Calculated properties

We ran transition-state theory on rev-vdW-DF2//r2SCAN+rVV10 on MoCl5 adsorbed on a full inhibitor layer of pivalic acid (bound by tBuCOOH + OH* → C5H9O2* + H2O; 2.8 per nm²) on amorphous SiO2 with 4.1 OH per 100 Å² of surface (1.45 nm² cell) (remark: not checked against measurements; one patch of a glass that a learned potential made; the slab has a lower form; with estimated vibrations) and found that its k_B T² d ln k_des/dT for molecular desorption at 400 °C is 0.70 eV, its base-10 logarithm of the rate constant for desorption of the intact molecule in s⁻¹ at 250 °C is 10.8 and its base-10 logarithm of the rate constant for desorption of the intact molecule in s⁻¹ at 400 °C is 12.3.